Computed values

With LDA, we obtain for fcc zirconium (remark: doubtful: it includes the strain energy of another functional's geometry) an energy relative to hcp of 29.97 meV per atom.